Computed values

We ran hybrid DFT (HSE06) on the strontium–sulfur complex (Sr_{Hf}–S_{O}) in monoclinic hafnia (P2₁/c, #14) (charge -1, spin 1/2, on the O site with 3 Hf at a mean 2.08 Å, about C1 symmetry, nucleus: O with 4 Hf at 2.14 to 2.29 Å, 2.91 Å from the atom with the most spin) (remark: this charge is never the stable one) and found that its net p-electron spin within the atom's projector augmented-wave sphere is 0.010 electrons.